Simulation summary

NaAlSi (P4/nmm) by r²SCAN+rVV10 → crystal density 2.11 g/cc, energy relative to competing phases -101 meV/atom, atomisation energy per atom 3.37 eV/atom, DOS at E_F 0.12 per eV per atom
Ba₅Bi₂S₂(1 3 1) slab (Cmc2₁) by r²SCAN+rVV10 → surface energy 0.5 J/m^2
Rb2PbTe2 (Ibam), (101) surface by DFT (r2SCAN) → ionisation energy 3.8 eV
La3GaN (Cmcm) by DFT (r2SCAN) (remark: the magnetic order is undecided) → net magnetization 0.2 μB/atom